Simulation summary

Pb3Zn (space group Pm-3m, no. 221)
functional: MACE-MPA-0 (machine-learned potential)
remark: doubtful: the cell and its end members may not have kept one structure
energy of mixing from Pb and Zn in the Fm-3m structure: 122.7 meV/atom